Relaxed structures from a DFT study of interstitial H near the interface of amorphous Al2O3 on amorphous SiO2

They can include metastable forms and reference structures, such as a clean host or a free molecule. Learned potentials proposed many of the starting structures, and made any amorphous part.

A periodic cell (Al52HO148Si35, charge +1), relaxed in r2SCAN:
236
Lattice="11 0 0 0 11 0 0 0 24.3453" pbc="T T T"
Al 5.33 0.997 0.137
Al 2.396 8.406 0.059
Al 2.486 2.919 0.153
O 2.868 6.336 0.208
Si 7.118 7.418 0.241
O 4.202 8.692 0.348
O 1.036 1.952 0.366
Si 8.885 5.15 0.416
O 4.06 2.166 0.52
Al 5.978 4.816 0.589
O 2.407 10.282 0.609
Al 0.908 0.209 0.75
Al 10.499 2.803 0.842
O 7.632 4.348 1.138
O 9.405 1.539 1.155
O 6.057 6.546 1.171
Al 9.832 7.76 1.243
O 8.076 8.313 1.245
O 9.534 6.034 1.649
Al 3.859 9.976 1.638
O 5.136 0.189 1.741
O 1.86 7.991 1.702
O 2.62 3.713 1.776
Al 2.367 6.303 1.943
O 5.417 4.117 2.087
Al 4.153 2.955 2.195
O 10.902 3.538 2.396
O 0.617 10.861 2.491
Al 8.491 1.273 2.56
O 10.497 8.541 2.604
Al 7.387 9.102 2.826
O 7.481 10.843 2.786
Al 5.419 6.784 2.91
O 5.764 8.484 2.923
Al 1.246 9.187 2.875
Al 7.114 4.116 3.005
Al 10.303 5.141 3.001
O 1.17 5.532 2.968
O 7.069 2.277 3.099
Al 1.496 3.68 3.209
O 3.676 6.431 3.184
O 3.06 9.863 3.195
Al 5.916 0.864 3.273
O 4.405 1.986 3.639
O 8.743 4.372 3.7
Al 0.307 0.869 3.905
O 1.643 1.99 3.899
O 6.361 5.634 3.928
O 9.593 1.367 3.95
O 8.354 8.396 4.09
O 10.134 6.276 4.322
Al 10.171 8.003 4.331
O 2.758 4.059 4.438
O 0.962 8.539 4.507
Al 3.855 10.28 4.699
O 5.539 10.834 4.7
Al 3.027 5.744 4.779
Al 3.147 2.332 4.995
Al 9.395 2.397 5.383
O 10.861 3.347 5.393
Al 9.11 5.203 5.353
O 0.227 10.89 5.435
O 2.981 0.529 5.611
O 3.55 8.798 5.633
O 4.401 5.699 5.822
Al 6.208 5.954 5.767
Al 7.864 8.228 5.805
Al 1.862 8.311 5.949
O 7.986 6.405 6.02
O 8.37 3.659 6.079
O 1.987 6.576 6.119
O 7.944 10.046 6.13
O 6.084 7.748 6.181
O 9.819 8.36 6.18
Al 6.476 0.042 6.259
Al 9.673 10.435 6.422
Al 1.567 0.143 6.572
O 6.532 1.683 6.637
O 9.483 1.247 6.711
O 3.53 2.96 6.696
O 10.291 5.501 6.727
Al 4.708 8.534 6.923
Al 10.962 3.942 7.016
O 6.107 4.613 7.034
Al 7.107 3.18 7.179
Al 4.352 4.544 7.275
O 1.644 9.491 7.322
O 5.548 10.025 7.307
Al 9.815 6.931 7.61
O 1.249 1.459 7.681
O 1.534 4.238 7.673
Al 1.844 5.944 7.836
Al 2.494 2.807 8.22
O 10.117 10.492 8.164
Al 10.482 1.325 8.299
O 3.549 5.871 8.334
O 10.12 3.119 8.374
O 0.474 6.987 8.46
O 8.762 8.123 8.528
O 3.955 8.749 8.556
O 8.723 5.697 8.771
O 7.348 3.305 8.986
O 4.267 3.619 9.002
Al 2.344 9.317 8.971
Al 5.708 9.603 9.042
Al 8.928 9.727 9.206
O 7.32 10.412 9.273
Al 8.974 4.042 9.362
Al 7.743 6.998 9.411
O 6.21 7.909 9.627
O 5.081 0.061 9.898
O 1.929 2.737 9.916
Al 5.833 3.61 9.894
O 2.332 10.835 9.884
O 10.835 1.041 10.143
Al 3.734 5.314 10.116
O 1.759 5.451 10.16
Al 0.667 6.863 10.24
O 1.876 8.203 10.342
O 5.628 5.266 10.439
Al 6.745 0.6 10.561
Al 1.519 1.27 10.773
O 8.348 1.325 10.805
O 9.495 9.903 10.826
O 9.775 4.181 10.913
Al 3.777 10.769 10.97
O 4.003 6.857 11.117
Si 9.644 0.455 11.167
O 5.923 2.348 11.187
O 7.774 6.768 11.154
Al 5.854 6.957 11.224
O 10.325 7.279 11.2
Al 1.52 3.969 11.258
Si 2.94 7.967 11.631
O 3.329 4.133 11.685
O 3.707 9.321 11.87
O 2.998 0.946 11.999
O 6.402 10.671 12.012
Si 9.053 7.101 12.149
O 0.923 2.394 12.164
O 7.599 3.969 12.284
Si 9.177 4.315 12.412
O 0.909 4.979 12.581
O 10.148 0.666 12.694
Si 6.458 2.934 12.664
O 2.05 7.379 12.826
O 5.983 7.756 12.809
O 9.246 5.786 13.068
O 8.563 8.289 13.149
Si 10.783 2.037 13.297
Si 3.717 3.99 13.275
O 9.759 3.245 13.449
O 5.321 3.845 13.373
Si 6.233 0.189 13.492
Si 3.256 1.049 13.624
O 6.901 1.683 13.611
Si 1.665 5.967 13.569
Si 7.069 8.382 13.792
O 4.696 0.416 13.949
O 3.14 2.623 13.964
O 3.072 5.255 14.06
O 2.191 0.159 14.441
O 6.838 9.951 14.406
O 0.214 1.738 14.816
O 0.7 6.368 14.783
O 7.05 7.593 15.229
Si 1.112 0.63 15.556
H 6.946 9.841 16.005
O 0.241 10.403 16.116
Si 0.003 6.513 16.203
O 10.372 7.997 16.393
O 9.787 5.464 16.467
O 1.883 1.298 16.785
Si 6.843 7.707 16.796
O 7.068 9.533 16.976
Si 10.708 9.345 17.204
O 1.129 6.281 17.325
O 5.384 7.29 17.265
O 8.222 1.265 17.557
O 7.834 6.799 17.638
O 1.678 3.725 17.657
Si 8.883 5.56 17.81
O 3.162 8.27 17.888
O 9.385 9.92 17.945
O 8.183 4.082 17.997
Si 8.011 10.698 17.999
Si 1.868 2.197 18.105
Si 1.847 5.205 18.271
O 3.415 5.643 18.276
Si 4.175 7.079 18.312
O 0.695 9.037 18.424
Si 8.025 2.578 18.598
O 3.29 2.009 18.862
O 9.785 6.105 19.032
Si 2.195 8.985 18.967
O 0.738 1.651 19.158
O 6.531 2.272 19.175
O 2.689 10.485 19.177
O 7.195 10.719 19.38
O 1.114 5.182 19.724
O 9.063 2.426 19.841
O 4.686 7.265 19.845
Si 3.322 0.765 19.903
Si 6.33 0.936 20.098
O 4.83 0.419 20.234
Si 10.692 5.71 20.328
O 2.311 8.117 20.328
Si 0.779 1.37 20.777
O 9.688 4.687 21.072
Si 3.635 7.531 21.075
O 2.352 1.138 21.164
Si 9.608 3.112 21.234
O 10.867 0.141 21.261
O 0.134 2.645 21.52
O 0.042 6.771 21.451
O 6.745 1.267 21.578
O 3.352 6.2 21.924
O 4.298 8.648 22.028
O 9.966 8.943 22.101
O 8.642 2.732 22.457
Si 10.099 10.48 22.548
Si 0.051 7.857 22.636
O 8.64 0.114 22.811
Si 7.735 1.444 22.831
O 1.563 8.352 22.915
O 2.48 4.066 23.246
Si 3.416 5.364 23.309
Si 5.052 9.153 23.338
O 5.126 10.726 23.354
O 6.464 8.361 23.487
O 4.95 4.912 23.595
O 8.01 6.24 23.877
O 10.886 10.511 23.935
O 6.843 1.737 24.135
O 10.522 7.383 24.083
O 9.993 4.174 24.214

A periodic cell (Al52HO148Si35, net moment 1 μB), relaxed in r2SCAN:
236
Lattice="11 0 0 0 11 0 0 0 24.3453" pbc="T T T"
Al 2.397 8.456 0.037
Al 5.343 1.026 0.09
Al 2.483 2.934 0.123
O 2.877 6.38 0.19
Si 7.135 7.463 0.226
O 1.025 1.973 0.343
O 4.197 8.756 0.293
Si 8.912 5.215 0.414
O 4.059 2.179 0.478
Al 5.999 4.848 0.559
O 2.388 10.341 0.594
Al 0.873 0.238 0.767
Al 10.502 2.842 0.835
O 7.657 4.391 1.111
O 9.423 1.575 1.173
O 6.08 6.577 1.155
Al 9.863 7.816 1.221
O 8.1 8.362 1.224
Al 3.847 10.034 1.594
O 5.148 0.218 1.703
O 9.528 6.101 1.661
O 1.89 8.044 1.692
O 2.633 3.715 1.751
Al 2.385 6.355 1.92
O 5.437 4.13 2.046
Al 4.171 2.966 2.15
O 10.913 3.56 2.401
O 0.626 10.892 2.514
Al 8.504 1.293 2.567
O 10.528 8.562 2.603
Al 7.414 9.12 2.814
O 7.493 10.862 2.777
O 1.187 5.563 2.92
Al 5.438 6.803 2.895
O 5.798 8.495 2.923
Al 1.268 9.221 2.878
Al 7.133 4.135 2.975
Al 10.321 5.177 2.975
O 7.081 2.3 3.087
Al 5.924 0.885 3.24
Al 1.519 3.708 3.177
O 3.693 6.459 3.168
O 3.081 9.897 3.168
O 4.414 2.011 3.607
O 8.757 4.412 3.671
Al 0.319 0.903 3.925
O 1.66 2.018 3.881
O 6.365 5.634 3.907
O 9.593 1.368 3.967
O 8.384 8.392 4.067
O 10.181 6.279 4.327
Al 10.203 8.009 4.322
O 2.761 4.093 4.419
O 0.988 8.564 4.509
Al 3.869 10.295 4.678
O 5.549 10.852 4.664
Al 3.038 5.775 4.764
Al 3.155 2.354 4.969
Al 9.132 5.195 5.331
Al 9.404 2.366 5.419
O 10.878 3.293 5.416
O 0.244 10.91 5.449
O 2.993 0.543 5.588
O 3.562 8.807 5.604
Al 6.224 5.948 5.743
O 4.41 5.723 5.812
Al 7.887 8.222 5.779
O 8.373 3.652 6.047
O 8.007 6.396 6
Al 1.877 8.333 5.963
O 1.995 6.593 6.114
O 6.106 7.739 6.133
O 7.972 10.043 6.095
Al 6.502 0.037 6.211
O 9.839 8.356 6.169
Al 9.694 10.423 6.435
Al 1.596 0.154 6.576
O 6.553 1.675 6.601
O 9.482 1.227 6.746
O 3.529 2.969 6.664
O 10.302 5.473 6.714
Al 4.728 8.519 6.879
Al 10.987 3.921 7.02
O 6.104 4.604 7.009
Al 7.111 3.175 7.147
O 5.594 9.998 7.244
Al 4.342 4.551 7.252
O 1.684 9.515 7.339
Al 9.816 6.909 7.595
O 1.27 1.454 7.695
O 1.554 4.233 7.673
Al 1.839 5.946 7.829
Al 2.524 2.804 8.234
O 10.129 10.47 8.179
Al 10.509 1.307 8.328
O 3.542 5.867 8.326
O 10.132 3.105 8.369
O 0.46 6.967 8.445
O 8.766 8.113 8.507
O 3.987 8.742 8.51
O 8.718 5.688 8.736
O 7.36 3.293 8.951
O 4.253 3.6 8.957
Al 2.417 9.374 9.003
Al 5.707 9.601 8.982
Al 8.941 9.703 9.221
Al 8.983 4.042 9.333
O 7.323 10.376 9.311
Al 7.746 6.99 9.391
O 6.213 7.899 9.585
O 5.054 0.103 9.709
Al 5.825 3.627 9.829
O 1.927 2.725 9.921
O 2.423 10.851 9.952
Al 3.704 5.319 10.115
O 10.833 1.025 10.169
O 1.74 5.447 10.163
Al 0.663 6.873 10.228
O 1.875 8.208 10.302
O 5.604 5.27 10.384
Al 6.671 0.624 10.505
Al 1.583 1.236 10.795
O 9.52 9.859 10.837
O 8.294 1.216 10.915
O 9.79 4.156 10.878
O 5.912 2.371 11.095
O 7.766 6.732 11.124
O 3.982 6.861 11.089
Al 4.015 10.81 11.092
Si 9.654 0.408 11.202
Al 5.835 6.951 11.176
O 10.305 7.247 11.182
Al 1.51 3.952 11.263
Si 2.916 7.97 11.613
O 3.325 4.138 11.663
O 3.667 9.315 11.874
O 5.831 10.861 11.931
O 3.093 0.982 12.04
Si 9.035 7.06 12.14
O 0.942 2.364 12.17
O 7.59 3.952 12.203
Si 9.168 4.278 12.37
Si 6.446 2.921 12.587
O 0.914 4.939 12.611
O 10.191 0.618 12.714
O 5.962 7.763 12.728
O 1.993 7.362 12.774
O 9.247 5.736 13.039
O 8.533 8.213 13.158
Si 10.791 2.015 13.297
O 5.321 3.825 13.317
Si 3.719 4.009 13.258
O 9.718 3.185 13.389
Si 6.085 0.205 13.488
O 6.872 1.641 13.493
Si 1.667 5.961 13.571
Si 3.236 1.099 13.677
Si 7.02 8.337 13.782
O 3.109 2.681 13.986
O 3.114 5.304 14.018
O 4.646 0.483 14.159
O 6.846 9.952 14.161
O 2.12 0.2 14.405
O 0.196 1.797 14.832
O 0.75 6.349 14.822
O 6.895 7.557 15.196
Si 1.051 0.635 15.546
O 0.158 10.4 16.016
H 7.133 10.392 15.969
Si 0.051 6.507 16.247
O 10.436 7.987 16.425
O 9.845 5.469 16.534
O 1.825 1.226 16.809
Si 6.6 7.516 16.8
O 6.944 10.69 16.867
O 5.258 6.64 17.149
Si 10.682 9.385 17.18
O 1.151 6.239 17.39
O 7.779 6.722 17.557
O 8.663 1.52 17.732
O 1.503 3.635 17.706
Si 8.901 5.631 17.847
O 3.201 8.083 17.825
O 9.325 9.935 17.849
Si 8.106 10.991 17.942
Si 1.787 2.116 18.135
O 8.268 4.177 18.114
Si 1.741 5.096 18.348
Si 4.139 6.825 18.284
O 0.794 9.174 18.335
O 3.309 5.442 18.462
Si 8.192 2.71 18.732
O 3.228 1.995 18.865
Si 2.298 8.953 18.855
O 9.73 6.189 19.133
O 2.96 10.396 19.063
O 0.703 1.51 19.204
O 6.653 2.397 19.179
O 7.397 10.929 19.421
O 0.994 5.091 19.784
O 4.7 7.163 19.79
Si 3.403 0.719 19.856
O 9.14 2.574 20.038
Si 6.445 1.068 20.099
O 4.932 0.565 20.24
O 2.354 8.137 20.265
Si 10.644 5.75 20.399
Si 0.812 1.326 20.828
Si 3.672 7.53 21.003
O 2.383 0.969 21.125
O 9.74 4.759 21.305
O 10.824 0.211 21.428
Si 9.757 3.167 21.403
O 0.106 6.859 21.433
O 0.307 2.691 21.544
O 6.818 1.471 21.596
O 3.34 6.246 21.916
O 4.357 8.651 21.953
O 9.93 8.953 22.158
Si 0.074 7.907 22.638
Si 10.024 10.479 22.643
O 8.878 2.641 22.65
O 8.535 0.051 22.885
Si 7.776 1.474 22.877
O 1.569 8.457 22.897
O 2.49 4.103 23.241
Si 3.422 5.405 23.289
Si 5.064 9.187 23.276
O 5.149 10.762 23.297
O 6.472 8.398 23.477
O 4.959 4.958 23.577
O 8.04 6.294 23.864
O 10.593 7.383 24.093
O 10.782 10.473 24.057
O 6.854 1.791 24.164
O 10.056 4.261 24.252

A periodic cell (Al52HO148Si35, net moment 1 μB), relaxed in r2SCAN:
236
Lattice="11 0 0 0 11 0 0 0 24.3453" pbc="T T T"
Al 2.403 8.462 0.035
Al 5.352 1.031 0.083
Al 2.488 2.936 0.122
O 2.881 6.385 0.19
Si 7.143 7.467 0.228
O 1.029 1.977 0.342
O 4.202 8.764 0.285
Si 8.916 5.216 0.415
O 4.066 2.181 0.474
Al 6.002 4.851 0.56
O 2.391 10.347 0.593
Al 0.875 0.242 0.764
Al 10.506 2.843 0.836
O 7.659 4.394 1.111
O 9.426 1.576 1.174
O 6.085 6.581 1.155
Al 9.871 7.815 1.222
O 8.11 8.363 1.226
Al 3.852 10.041 1.589
O 5.156 0.222 1.697
O 9.535 6.101 1.66
O 1.9 8.05 1.692
O 2.639 3.715 1.75
Al 2.39 6.361 1.921
O 5.44 4.131 2.046
Al 4.177 2.965 2.148
O 10.918 3.562 2.401
O 0.628 10.895 2.513
Al 8.509 1.295 2.569
O 10.536 8.563 2.603
Al 7.421 9.121 2.815
O 7.498 10.864 2.778
O 1.192 5.566 2.917
Al 5.444 6.806 2.896
O 5.806 8.496 2.923
Al 1.274 9.226 2.878
Al 7.136 4.137 2.976
Al 10.326 5.178 2.975
O 7.085 2.301 3.086
Al 5.928 0.886 3.239
Al 1.525 3.709 3.176
O 3.698 6.462 3.17
O 3.088 9.903 3.165
O 4.418 2.011 3.606
O 8.761 4.414 3.67
Al 0.323 0.906 3.925
O 1.665 2.021 3.88
O 6.368 5.635 3.908
O 9.597 1.37 3.969
O 8.392 8.393 4.068
O 10.187 6.279 4.328
Al 10.21 8.009 4.323
O 2.766 4.095 4.419
O 0.995 8.566 4.51
Al 3.873 10.298 4.678
O 5.554 10.853 4.664
Al 3.044 5.777 4.766
Al 3.159 2.356 4.969
Al 9.137 5.195 5.332
Al 9.408 2.365 5.423
O 10.882 3.291 5.419
O 0.248 10.911 5.45
O 2.997 0.545 5.588
O 3.568 8.81 5.603
Al 6.228 5.949 5.744
O 4.414 5.725 5.815
Al 7.892 8.223 5.779
O 8.377 3.653 6.048
O 8.012 6.397 6
Al 1.883 8.335 5.964
O 2 6.595 6.116
O 6.111 7.741 6.132
O 7.977 10.043 6.096
Al 6.506 0.037 6.212
O 9.845 8.357 6.17
Al 9.699 10.422 6.437
Al 1.601 0.156 6.577
O 6.558 1.675 6.601
O 9.485 1.226 6.749
O 3.532 2.97 6.664
O 10.307 5.473 6.714
Al 4.733 8.521 6.879
Al 10.989 3.921 7.022
O 6.108 4.605 7.01
Al 7.114 3.175 7.149
O 5.6 9.998 7.247
Al 4.346 4.551 7.255
O 1.689 9.516 7.34
Al 9.82 6.908 7.596
O 1.274 1.454 7.698
O 1.556 4.233 7.675
Al 1.842 5.946 7.83
Al 2.529 2.804 8.235
O 10.133 10.469 8.181
Al 10.513 1.306 8.331
O 3.544 5.862 8.33
O 10.135 3.104 8.371
O 0.462 6.966 8.449
O 8.771 8.112 8.509
O 3.99 8.74 8.51
O 8.721 5.686 8.734
O 7.36 3.291 8.954
O 4.257 3.594 8.958
Al 2.421 9.373 9.005
Al 5.712 9.596 8.985
Al 8.947 9.7 9.225
Al 8.983 4.04 9.334
O 7.328 10.368 9.32
Al 7.751 6.988 9.391
O 6.215 7.891 9.581
O 5.06 0.094 9.717
Al 5.826 3.619 9.835
O 1.931 2.726 9.923
O 2.428 10.849 9.957
Al 3.703 5.316 10.119
O 10.837 1.024 10.171
O 1.74 5.446 10.168
Al 0.662 6.873 10.232
O 1.875 8.208 10.305
O 5.602 5.263 10.388
Al 6.674 0.615 10.518
Al 1.589 1.236 10.795
O 9.53 9.855 10.839
O 8.298 1.209 10.922
O 9.782 4.154 10.881
O 5.914 2.363 11.102
O 7.767 6.727 11.123
O 3.981 6.861 11.086
Al 4.021 10.804 11.1
Si 9.661 0.404 11.205
Al 5.835 6.942 11.173
O 10.305 7.244 11.19
Al 1.511 3.952 11.267
Si 2.915 7.967 11.617
O 3.325 4.139 11.669
O 3.663 9.313 11.885
O 5.831 10.857 11.944
O 3.107 0.988 12.04
Si 9.031 7.057 12.145
O 0.947 2.363 12.169
O 7.585 3.944 12.216
Si 9.162 4.274 12.374
Si 6.445 2.908 12.598
O 0.911 4.935 12.616
O 10.201 0.615 12.716
O 5.956 7.744 12.725
O 1.993 7.357 12.778
O 9.242 5.732 13.044
O 8.521 8.206 13.164
Si 10.796 2.015 13.295
O 5.318 3.812 13.327
Si 3.716 4.007 13.265
O 9.72 3.181 13.389
Si 6.089 0.186 13.507
O 6.873 1.627 13.504
Si 1.66 5.959 13.577
Si 3.242 1.101 13.676
Si 7.006 8.322 13.787
O 3.104 2.68 13.992
O 3.106 5.301 14.028
O 4.649 0.487 14.177
O 6.8 9.917 14.187
O 2.123 0.196 14.391
O 0.207 1.804 14.83
O 0.734 6.353 14.822
O 6.869 7.502 15.181
Si 1.061 0.638 15.534
O 0.172 10.404 16.006
Si 0.039 6.522 16.25
O 10.436 8.006 16.437
O 9.817 5.505 16.549
H 5.927 9.61 16.747
O 1.849 1.23 16.79
Si 6.589 7.478 16.768
O 5.293 6.576 17.157
Si 10.706 9.404 17.186
O 6.365 8.99 17.336
O 1.146 6.238 17.383
O 7.805 6.841 17.587
O 8.649 1.596 17.7
O 1.481 3.63 17.704
O 3.244 8.057 17.809
Si 8.132 0.031 17.904
Si 8.88 5.693 17.865
O 9.387 9.994 17.9
Si 1.781 2.111 18.122
O 8.198 4.256 18.12
Si 1.735 5.092 18.339
Si 4.164 6.787 18.279
O 0.844 9.174 18.312
O 3.307 5.419 18.445
Si 8.165 2.773 18.716
Si 2.346 8.944 18.83
O 3.219 1.997 18.859
O 3.021 10.387 19.016
O 0.695 1.48 19.174
O 6.633 2.438 19.171
O 9.725 6.209 19.154
O 7.408 10.976 19.395
Si 3.41 0.713 19.837
O 0.996 5.101 19.778
O 4.718 7.12 19.788
O 9.13 2.634 20.01
Si 6.449 1.101 20.086
O 4.938 0.593 20.235
O 2.39 8.145 20.249
Si 10.655 5.764 20.407
Si 0.802 1.304 20.799
Si 3.696 7.522 20.995
O 2.369 0.927 21.094
O 9.768 4.772 21.328
O 10.8 0.208 21.409
Si 9.77 3.177 21.386
O 0.131 6.875 21.431
O 0.317 2.682 21.502
O 6.83 1.497 21.582
O 3.342 6.251 21.917
O 4.386 8.644 21.94
O 9.927 8.95 22.166
O 8.905 2.63 22.635
Si 0.085 7.917 22.641
Si 10.015 10.481 22.637
O 8.524 0.048 22.88
Si 7.784 1.481 22.866
O 1.578 8.476 22.893
O 2.493 4.107 23.241
Si 3.425 5.409 23.289
Si 5.076 9.191 23.269
O 5.157 10.768 23.288
O 6.484 8.406 23.482
O 4.962 4.962 23.577
O 8.049 6.299 23.865
O 10.784 10.489 24.045
O 10.614 7.388 24.097
O 6.86 1.803 24.151
O 10.056 4.259 24.252

A periodic cell (Al52HO148Si35, net moment 1 μB), relaxed in r2SCAN:
236
Lattice="11 0 0 0 11 0 0 0 24.3453" pbc="T T T"
Al 2.397 8.449 0.03
Al 5.349 1.018 0.11
Al 2.496 2.934 0.119
O 2.887 6.375 0.181
Si 7.136 7.46 0.226
O 1.037 1.974 0.34
O 4.199 8.749 0.299
Si 8.92 5.215 0.412
O 4.07 2.179 0.482
Al 6.011 4.847 0.561
O 2.389 10.333 0.587
Al 0.878 0.238 0.763
Al 10.515 2.846 0.83
O 7.668 4.386 1.11
O 9.437 1.576 1.165
O 6.083 6.575 1.156
Al 9.858 7.819 1.223
O 8.096 8.362 1.223
Al 3.844 10.025 1.597
O 5.142 0.208 1.714
O 2.64 3.722 1.746
O 9.534 6.102 1.659
O 1.885 8.035 1.684
Al 2.391 6.347 1.914
O 5.446 4.129 2.047
Al 4.176 2.97 2.154
O 10.919 3.562 2.396
O 0.63 10.888 2.508
Al 8.507 1.293 2.556
O 10.526 8.565 2.602
Al 7.412 9.119 2.816
O 7.496 10.861 2.772
O 1.193 5.562 2.92
Al 5.442 6.8 2.897
O 5.797 8.492 2.924
Al 1.268 9.215 2.874
Al 7.139 4.132 2.977
Al 10.327 5.178 2.974
O 7.086 2.297 3.087
Al 5.927 0.884 3.243
Al 1.523 3.705 3.174
O 3.696 6.455 3.163
O 3.077 9.886 3.168
O 4.42 2.012 3.608
O 8.764 4.411 3.666
Al 0.323 0.9 3.919
O 1.665 2.015 3.871
O 6.371 5.631 3.907
O 9.597 1.367 3.957
O 8.383 8.388 4.066
O 10.183 6.279 4.325
Al 10.203 8.008 4.322
O 2.766 4.088 4.415
O 0.989 8.559 4.507
Al 3.869 10.288 4.677
O 5.55 10.846 4.662
Al 3.039 5.771 4.76
Al 3.157 2.349 4.967
Al 9.135 5.193 5.328
Al 9.407 2.362 5.412
O 10.883 3.286 5.411
O 0.245 10.907 5.443
O 2.992 0.538 5.582
O 3.564 8.8 5.602
Al 6.226 5.943 5.742
O 4.412 5.716 5.806
Al 7.888 8.219 5.78
O 8.374 3.648 6.038
O 8.011 6.393 6
Al 1.877 8.328 5.962
O 1.997 6.587 6.108
O 6.107 7.733 6.131
O 7.972 10.04 6.092
Al 6.502 0.032 6.21
O 9.841 8.355 6.165
Al 9.695 10.42 6.431
Al 1.596 0.15 6.572
O 6.553 1.671 6.594
O 9.482 1.224 6.74
O 3.529 2.962 6.661
O 10.306 5.467 6.708
Al 4.729 8.512 6.878
Al 10.989 3.914 7.015
O 6.104 4.598 7.007
Al 7.115 3.17 7.14
Al 4.341 4.545 7.247
O 5.595 9.991 7.241
O 1.685 9.512 7.336
Al 9.816 6.902 7.591
O 1.269 1.45 7.692
O 1.555 4.226 7.67
Al 1.841 5.94 7.824
Al 2.525 2.797 8.234
O 10.125 10.468 8.176
Al 10.508 1.302 8.327
O 3.543 5.862 8.319
O 10.133 3.1 8.364
O 0.462 6.962 8.437
O 8.764 8.11 8.499
O 3.986 8.738 8.507
O 8.721 5.683 8.728
O 7.363 3.287 8.944
O 4.25 3.595 8.952
Al 2.418 9.375 9.001
Al 5.703 9.597 8.981
Al 8.936 9.699 9.218
Al 8.985 4.038 9.329
O 7.318 10.373 9.312
Al 7.746 6.985 9.383
O 6.214 7.894 9.579
O 5.045 0.104 9.696
Al 5.827 3.626 9.817
O 1.924 2.716 9.922
O 2.419 10.851 9.952
Al 3.703 5.311 10.109
O 10.825 1.023 10.169
O 1.741 5.44 10.156
Al 0.667 6.868 10.219
O 1.877 8.202 10.294
O 5.604 5.265 10.372
Al 6.66 0.628 10.501
Al 1.574 1.229 10.8
O 9.52 9.853 10.831
O 8.285 1.207 10.922
O 9.79 4.146 10.875
O 5.909 2.378 11.085
O 7.771 6.718 11.113
O 3.984 6.851 11.082
Al 4.016 10.814 11.093
Si 9.648 0.4 11.203
Al 5.839 6.942 11.171
O 10.308 7.235 11.17
Al 1.505 3.947 11.259
Si 2.922 7.965 11.602
O 3.319 4.129 11.659
O 3.677 9.307 11.857
O 5.791 10.899 11.923
O 3.072 0.959 12.06
Si 9.038 7.051 12.13
O 0.936 2.362 12.172
O 7.587 3.952 12.198
Si 9.166 4.27 12.367
Si 6.44 2.924 12.58
O 0.914 4.938 12.606
O 10.194 0.609 12.712
O 5.974 7.74 12.724
O 2 7.36 12.766
O 9.249 5.729 13.035
O 8.546 8.209 13.139
Si 10.786 2.007 13.299
O 5.316 3.83 13.31
Si 3.713 3.999 13.253
O 9.713 3.178 13.389
Si 6.084 0.206 13.487
O 6.858 1.65 13.492
Si 1.67 5.962 13.562
Si 3.23 1.084 13.695
Si 7.032 8.356 13.762
O 3.11 2.672 13.99
O 3.112 5.297 14.017
O 6.857 9.954 14.089
O 4.646 0.478 14.182
O 2.118 0.192 14.445
O 0.189 1.789 14.837
O 0.757 6.362 14.811
O 6.911 7.631 15.203
Si 1.036 0.636 15.573
O 0.131 10.422 16.08
Si 0.067 6.514 16.24
Si 6.582 6.497 16.3
O 10.435 7.983 16.427
O 9.89 5.441 16.526
O 1.821 1.245 16.825
O 6.96 10.368 16.987
H 6.067 10.712 17.011
O 5.202 6.789 17.094
Si 10.657 9.368 17.213
O 1.178 6.267 17.376
O 7.702 6.535 17.486
O 8.582 1.402 17.744
O 1.584 3.671 17.7
Si 8.926 5.56 17.83
O 3.195 8.162 17.843
O 9.307 9.863 17.932
Si 1.824 2.149 18.142
O 8.39 4.069 18.124
Si 8.065 10.873 18.052
Si 1.77 5.137 18.347
Si 4.148 6.91 18.279
O 0.767 9.162 18.372
O 3.327 5.519 18.49
Si 8.209 2.618 18.753
O 3.271 1.993 18.86
Si 2.269 8.971 18.895
O 9.707 6.215 19.099
O 2.899 10.424 19.14
O 0.736 1.589 19.23
O 6.659 2.367 19.214
O 7.416 10.907 19.564
O 0.974 5.108 19.758
O 4.727 7.23 19.782
Si 3.403 0.747 19.894
O 9.14 2.459 20.072
Si 6.444 1.066 20.178
O 4.933 0.542 20.253
O 2.347 8.117 20.28
Si 10.615 5.755 20.367
Si 0.83 1.383 20.851
Si 3.686 7.537 21.003
O 2.406 1.062 21.163
O 9.682 4.741 21.219
O 10.874 0.227 21.424
Si 9.729 3.159 21.405
O 0.062 6.835 21.438
O 0.285 2.721 21.586
O 6.757 1.516 21.673
O 3.378 6.239 21.903
O 4.343 8.665 21.965
O 9.947 8.975 22.126
Si 0.06 7.905 22.627
Si 10.047 10.497 22.622
O 8.841 2.687 22.667
O 8.56 0.085 22.843
Si 7.775 1.492 22.914
O 1.563 8.432 22.893
O 2.508 4.099 23.231
Si 3.44 5.401 23.282
Si 5.066 9.186 23.285
O 5.157 10.76 23.31
O 6.472 8.391 23.474
O 4.975 4.95 23.576
O 8.037 6.289 23.863
O 10.787 10.481 24.045
O 10.563 7.399 24.08
O 6.88 1.761 24.227
O 10.071 4.269 24.247
